DFT results

According to r2SCAN, an O atom (bonded to 1 Ga and 2 Zn; 2.79 Å from the defect) at an O vacancy holding one H (charge +1; as H on metal; the missing O was bonded to 1 In, 1 Ga and 2 Zn; nearest metals Ga at 1.9 Å, In at 2.2 Å, Zn at 2.3 Å, Zn at 2.5 Å and Zn at 3.6 Å) in a-InGaZnO4 cooled at a rate of 270 × 10¹² K/s (remark: such values missed their lab check; a learned potential made the glass; includes a lasting rearrangement of the glass; the sign means little, as η is near 1) has a ¹⁷O quadrupolar coupling constant C_Q of 5.03 MHz and an asymmetry parameter η of the electric field gradient tensor of 1.